DFT results

Cu3PSe4 [P-43m]
functional: optB86b-vdW
density of states within about 0.2 eV of the Fermi level: 0.363 states/eV per atom

LuCoIrGe2 [I-4m2], -1.5% (001) biaxial strain
functional: LDA
density of states within about 0.2 eV of the Fermi level: 0.421 states/eV per atom

CaNiAuSi2 [I-4m2]
functional: HSE12s
density of states within about 0.2 eV of the Fermi level: 0.363 states/eV per atom
shear modulus (Hill average): 47.48 GPa
Young's modulus (Hill average): 124.3 GPa
elastic constant C11: 175.9 GPa
elastic constant C12: 50.65 GPa
elastic constant C13: 85.62 GPa

AlLaZnIn2 [I-4m2]
functional: PBEsol+D3(BJ)
density of states within about 0.2 eV of the Fermi level: 0.340 states/eV per atom